Task: estimate the PBE0-D3(BJ)/SMD//B3LYP-D4 with no outer waters result for the aqueous conversion of [Hf(C5H9NO2)(OH)4(H2O)] (octahedral, singlet, ligand bound by 1 carboxyl O, protonated at amine N) to [Hf(C5H8NO2)(OH)3(H2O)] (octahedral, singlet, ligand bound by 1 amine N and 1 carboxyl O) (balanced by liquid water; ligand, in any protonation state: L-prolinate) (remark: not checked against measurements).
Answer: standard Gibbs energy change at 25 °C -12.5 kJ/mol

Q: What does ωB97M-V/SMD//B3LYP-D4 with 12 explicit outer waters and a learned potential's vibrations give for the aqueous conversion of [WO(C4H4O6)(OH)(H2O)] (square pyramidal, doublet, ligand bound by 1 alcohol O and 1 carboxyl O, protonated at alcohol O and carboxyl O) to [WO(C4H5O6)(OH)2(H2O)2] (octahedral, doublet, ligand bound by 1 carboxyl O, protonated at alcohol O ×2 and carboxyl O) (balanced by liquid water; ligand, in any protonation state: L-tartrate) (remark: not checked against measurements; unsure by about 10 kJ/mol)?
A: The standard Gibbs energy change at 25 °C is 6.0 kJ/mol.

Q: What does ωB97M-V/SMD//B3LYP-D4 with 12 explicit outer waters and a learned potential's vibrations give for the aqueous conversion of [Si(C9H6NO)(OH)4]⁻ (trigonal bipyramidal, singlet, ligand bound by 1 phenolic O) to [Si(C9H6NO)(OH)4]⁻ (octahedral, singlet, ligand bound by 1 phenolic O and 1 ring N) (ligand, in any protonation state: 8-hydroxyquinolinate) (remark: not checked against measurements; unsure by about 10 kJ/mol)?
A: The standard Gibbs energy change at 25 °C is 4.0 kJ/mol.

Q: What does ωB97M-V/SMD//B3LYP-D4 with no outer waters give for the aqueous conversion of [Co(C2H3O2)2(H2O)4]⁺ (octahedral, singlet, ligand bound by 2 carboxyl O) to [Co(C2H3O2)2(H2O)3]⁺ (octahedral, singlet, ligand bound by 3 carboxyl O) (balanced by liquid water; ligand, in any protonation state: acetate) (remark: not checked against measurements)?
A: The standard Gibbs energy change at 25 °C is 4.2 kJ/mol.